First-principles data

Compound  Symmetry  Method  Result
C₂O₂Cl₄  P2₁/c  r2SCAN+rVV10  Bader volume averaged over C sites 5.0 Å^3; Bader volume averaged over O sites 15.0 Å^3; Bader volume averaged over Cl sites 29.2 Å^3
LiAmCl4  I41/a  r2SCAN  Bader volume averaged over Li sites 3.8 Å^3; Bader volume averaged over Am sites 19.2 Å^3; Bader volume averaged over Cl sites 29.6 Å^3
Ti₄NbB₆  Cmmm  r2SCAN  Bader volume averaged over Ti sites 9.8 Å^3; Bader volume averaged over Nb sites 11.3 Å^3; Bader volume averaged over B sites 10.3 Å^3
LaScCu2Sn2  P-3m1  r2SCAN  Bader volume averaged over La sites 24.8 Å^3; Bader volume averaged over Sc sites 11.6 Å^3; Bader volume averaged over Cu sites 18.0 Å^3; Bader volume averaged over Sn sites 29.5 Å^3
Cd2PdBr8  C2/m  r2SCAN+rVV10  Bader volume averaged over Cd sites 19.2 Å^3; Bader volume averaged over Pd sites 14.4 Å^3; Bader volume averaged over Br sites 34.2 Å^3
Mg₂PuN₃  Pnma  r2SCAN  Bader volume averaged over Mg sites 5.0 Å^3; Bader volume averaged over Pu sites 15.2 Å^3; Bader volume averaged over N sites 15.4 Å^3
MgFe2P2  I4/mmm  r2SCAN  Bader volume averaged over Mg sites 5.7 Å^3; Bader volume averaged over Fe sites 11.9 Å^3; Bader volume averaged over P sites 17.5 Å^3
LaCuMg₂S₄  Cmcm  r2SCAN  Bader volume averaged over La sites 20.5 Å^3; Bader volume averaged over Cu sites 12.3 Å^3; Bader volume averaged over Mg sites 5.8 Å^3; Bader volume averaged over S sites 27.5 Å^3
(H₃O)FeMo₂O₈·2H₂O  P1  r2SCAN+U+rVV10  Bader volume averaged over Fe sites 7.5 Å^3; Bader volume averaged over Mo sites 11.0 Å^3; Bader volume averaged over O sites 16.0 Å^3; Bader volume averaged over H sites 1.6 Å^3
CaIrPtSi2  I-4m2  r2SCAN  Bader volume averaged over Ca sites 12.5 Å^3; Bader volume averaged over Ir sites 22.3 Å^3; Bader volume averaged over Pt sites 22.0 Å^3; Bader volume averaged over Si sites 13.5 Å^3
FrLaTe₄  P4/nbm  r2SCAN+rVV10  Bader volume averaged over Fr sites 46.0 Å^3; Bader volume averaged over La sites 23.1 Å^3; Bader volume averaged over Te sites 41.7 Å^3
La₂GaN₃  C2/c  r2SCAN  Bader volume averaged over La sites 19.2 Å^3; Bader volume averaged over Ga sites 9.5 Å^3; Bader volume averaged over N sites 15.2 Å^3